PET-OMat-S (machine-learned potential) run on V2Cl3Br3, freestanding sheet finished: lowest optical phonon frequency at Γ (imaginary shown as negative) = 65.98 cm-1
CHGNet 0.3.0 (machine-learned potential) run on Ga2SeS, sheet (remark: without LO-TO splitting) finished: top zone-centre optical mode = 269 cm-1
PBE0@PBE run on GeSi3O8 [Pmmm], -0.5% uniaxial strain along [001] finished: calculated Eg (direct) = 6.792 eV
GGA-PBEsol run on Al5GaAs6 [Pmm2] (remark: without LO-TO splitting) finished: top zone-centre optical mode = 378 cm-1